DFT results

With r2SCAN+U, we obtain for Ni3MnO4 [Pmmm] a largest atom-resolved magnetic moment of 4.15 μB, a magnetization of 0.00 T and an energy advantage of parallel spin alignment over the best alternative arrangement of -95 meV per magnetic atom. With r2SCAN+U, we obtain for ZnMn2O3 [Imm2] a largest atom-resolved magnetic moment of 3.99 μB, a magnetization of 0.00 T and an energy advantage of parallel spin alignment over the best alternative arrangement of -125 meV per magnetic atom. With r2SCAN+rVV10, we obtain for Na2TiNiH6 [P4/mmm] (remark: the magnetic order is undecided) a largest atom-resolved magnetic moment of 0.37 μB, a magnetization of 0.08 T, an absolute value of the spin polarization at EF of 14 % and an energy advantage of parallel spin alignment over the best alternative arrangement of 2 meV per magnetic atom. Calculations on NaBaSi2O6 [P4/mmm] with r2SCAN meta-GGA yield a largest atom-resolved magnetic moment of 0.42 μB, a magnetization of 0.00 T, an absolute value of the spin polarization at EF of 0.0 % and an energy advantage of parallel spin alignment over the best alternative arrangement of -8 meV per magnetic atom. With r2SCAN+rVV10, we obtain for YCl [R-3m] (remark: the magnetic order is undecided) a largest atom-resolved magnetic moment of 0.27 μB, a magnetization of 0.18 T, an absolute value of the spin polarization at EF of 81 % and an energy advantage of parallel spin alignment over the best alternative arrangement of 1 meV per magnetic atom. Calculations on GdMgFeH6 [F-43m] with r2SCAN meta-GGA (remark: the magnetic order is undecided) yield a largest atom-resolved magnetic moment of 6.93 μB, a magnetization of 1.23 T, an absolute value of the spin polarization at EF of 100 % and an energy advantage of parallel spin alignment over the best alternative arrangement of 2 meV per magnetic atom. With r2SCAN meta-GGA, we obtain for AgCrGeS4 [Imma] a largest atom-resolved magnetic moment of 2.72 μB, a magnetization of 0.00 T and an energy advantage of parallel spin alignment over the best alternative arrangement of -19 meV per magnetic atom. Calculations on Cr3GeC [Cmcm] with DFT (PBEsol) yield a largest atom-resolved magnetic moment of 0.84 μB, a magnetization of 0.00 T, an absolute value of the spin polarization at EF of 0.0 % and an energy advantage of parallel spin alignment over the best alternative arrangement of -13 meV per magnetic atom.